First-principles data

BiSbSe3 (R3m), atomically thin sheet, 1 layer by PBE+D3(BJ) (remark: doubtful) => electron affinity 4.9 eV
ordered W0.5Mo0.5O3 (Pm), atomically thin sheet, 2 layers by PBE (remark: doubtful) => electron affinity 8.2 eV
Cu3AsSe4 (I-42m), Si substituting for As, 1 in 4 by PBE => density of states within about 0.4 eV of the Fermi level 0.427 states/eV per atom
thallous iodide (I4/mmm), neutral missing Tl atom (V_Tl), under +1% of biaxial strain in the (001) plane, 32-atom cell, I-rich by LDA (remark: doubtful) => defect formation energy -0.1 eV